Simulation summary

Cs2Hf2Ge3Ta2O16 (Cmm2, #35) by r2SCANh => calculated direct band gap 5.93 eV, calculated density 4.38 g cm⁻³, decomposition energy ΔEd (compound minus competing phases) 48 meV atom⁻¹
AlBe4KAsP3 (Imm2, #44), (100) slab by r2SCAN+rVV10 => γ_surf 1.0 J m⁻²
Rb2KBa2W2O12As (P-1, #2) by r2SCAN0 => E_f -2.4 eV per atom
AlGaAgNaO4 (Pc, #7) by r2SCAN+rVV10 => bulk modulus B0 105 GPa